Calculated properties

Q: What does DFT (PBEsol) give for BeCsBrCl2 (Cc) (uniaxial strain ε = +1.2% along [100])?
A: The elastic strain energy is 0.228 meV per atom and the uniaxial tensile stress (negative in compression) is 0.194 GPa.

Q: What does DFT (r2SCAN) give for Au2CaSrAs2 (Imm2)?
A: The D_calc is 7.869 g/cc, the mean nearest-neighbor separation is 2.793 Å, the unit cell dimension a is 4.451 Å, the unit cell dimension b is 16.52 Å, the c is 7.707 Å and the mean separation ⟨d⟩ between strontium and its 12 closest neighbors is 3.306 Å.